Calculated properties

When the first intermediate in the aqueous cleavage of the Si-O bond of SiF3-OAs(OH)2 (a cluster model of arsenic-doped oxide) by water (helped by H3PO4) (3 further explicit waters, etchant at 1 mol/L, associative path; at this point: adduct) is calculated with B3LYP-D4/C-PCM, the distance between the central Si and the leaving O is 1.643 Å. We ran B3LYP-D4/C-PCM on the intermediate in the aqueous cleavage of the Si-O bond of Si(CH3)(OH)2-OSiH3 (a cluster model of a low-k organosilicate) by water (helped by ethylenediamine) (3 further explicit waters, etchant at 1 mol/L, associative path; at this point: adduct) and found that its distance between the central Si and the leaving O is 1.797 Å. When the first intermediate in the aqueous cleavage of the Si-O bond of Si(OH)3-OSn(OH)3 (a cluster model of a silicate of Sn) by HF2⁻ (3 further explicit waters, etchant at 1 mol/L, associative path; at this point: adduct) is calculated with B3LYP-D4/C-PCM, the distance between the central Si and the leaving O is 1.645 Å, the internuclear separation R(Si–F) of the new bond is 1.803 Å and the angle between the newly bound group and the leaving group at the reaction center is 90 degrees. We ran ωB97X-D3(BJ) on the gas-phase reaction SiCl(CH3)3 + Si(OH)(NH2)3 → Si(CH3)3(OSi(NH2)3) + HCl (second reactant: a molecular model of a silanol on nitride; surface modeled: silicon nitride) and found that its d(Si–O) of the new bond in the first product is 1.65 Å, its MBO(Si–O) for the new bond in the first product is 1.10, its Hirshfeld atomic charge of the silicon at the reaction centre in the first product is 0.45 e, its length of the newly formed H–Cl bond in the second product is 1.28 Å and its H–Cl Mayer bond order in the second product (new bond) is 0.99. When the first intermediate in the cleavage of the Si–O bond of the SiO2 cluster model SiF3-OSiH3 by NH2O⁻ in water (3 further explicit waters, etchant at 1 mol/L, associative path; at this point: adduct) is calculated with B3LYP-D4/C-PCM, the distance between the central Si and the leaving O is 1.643 Å, the internuclear separation R(Si–N) of the new bond is 1.930 Å and the angle between the newly bound group and the leaving group at the reaction center is 88 degrees. When the third transition state in the aqueous cleavage of the Si-O bond of Si(NHSiH3)(OSiH3)(OH)-OSiH3 (a cluster model of silicon oxynitride) by water (3 further explicit waters, in pure water, associative path; at this point: H transfer) is calculated with B3LYP-D4/C-PCM, the distance between the central Si and the leaving O is 1.876 Å and the unsigned wavenumber of the imaginary mode is 589 cm-1. We ran B3LYP-D4/C-PCM on the second intermediate in the aqueous cleavage of the Si-O bond of Si(OH)2F-OSi(OH)3 (a cluster model of SiO2) by HF2⁻ with NH4⁺ (3 further explicit waters, etchant at 1 mol/L, its parts already together, associative path; at this point: adduct) and found that its distance between the central Si and the leaving O is 1.927 Å. We ran B3LYP-D4/C-PCM on the first transition state in the aqueous cleavage of the Si-O bond of SiH2(OH)-OSiH3 (a cluster model of hydrogen silsesquioxane) by HF (3 further explicit waters, etchant at 1 mol/L, associative path; at this point: Si-F forms and 2 H transfers) and found that its distance between the central Si and the leaving O is 1.733 Å, its unsigned wavenumber of the imaginary mode is 473 cm-1, its bond-forming Si–F distance is 1.904 Å and its bond angle between the attacking and departing groups is 180 degrees.